Calculated properties

Crystal & Functional & Result \\
\hline
I-4 ZnGa2Se4(100) on Fm-3m BaO(100) & r2SCAN+rVV10 with HSE06 band edges & valence band lineup (ZnGa2Se4 measured from BaO) -1.71 eV; conduction band lineup (ZnGa2Se4 measured from BaO) -2.51 eV \\
Fm-3m TbAs(100) on Fm-3m NdSb(100) & r2SCAN+rVV10 & interfacial work of separation 0.708 J/m²; shortest distance across the interface 3.11 Å; contact potential difference V_CPD 0.00862 eV \\